Calculated properties

Formula  Symmetry  Functional  Remark  Formation energy from the elements [eV atom⁻¹]  observed
ZnFe6Ge  #123  GAM  -  -0.07  -
Ba2PbTeO6  C2/m  LDA  doubtful: it includes the strain energy of another functional's geometry  -2.25  -
Al7Ni3Pt2Ir2  #123  r2SCAN+rVV10  -  -0.85  -
InRb2AsBr6  #148  r2SCAN  -  -1.27  -
Ta2CoAl3  R-3m  RPA@r2SCAN  -  -0.39  -
La2RbNaO4  #187  r2SCAN  -  -2.87  -
chalcopyrite GaAgS2  -  HSE06  -  -0.63  formation enthalpy -302.8 kJ/mol (298 K, EMF)
BiIn2AgSe2  #119  LDA  doubtful: it includes the strain energy of another functional's geometry  -0.15  -
InZnScY  #215  PBEsol  -  -0.44  -
Ni3Bi2Te2  C2/m  PET-OMat-S (machine-learned potential)  -  -0.13  -
InCuPd2  #123  PBEsol  -  -0.41  -
Ga3Co4V  #63  PBEsol  -  -0.32  -